DFT results

Calculations on β-lithium gallium oxide with r2SCAN meta-GGA yield a Ga 4s orbital occupancy per atom of 0.5, a DOS-weighted average of E − E_VBM over occupied Ga 4s states of -4.85 eV, a Ga 4p orbital occupancy per atom of 0.8, a DOS-weighted average of E − E_VBM over occupied Ga 4p states of -2.88 eV, an O 2p orbital occupancy per atom of 5.1 and a DOS-weighted average of E − E_VBM over occupied O 2p states of -1.65 eV. With r2SCAN+rVV10, we obtain for C14H16N6NiO4S2 (space group P-1) a N 2p orbital occupancy per atom of 3.7, a DOS-weighted average of E − E_VBM over occupied N 2p states of -4.69 eV, a H 1s orbital occupancy per atom of 0.5, a DOS-weighted average of E − E_VBM over occupied H 1s states of -6.99 eV, a S 3p orbital occupancy per atom of 4.3 and a DOS-weighted average of E − E_VBM over occupied S 3p states of -2.02 eV.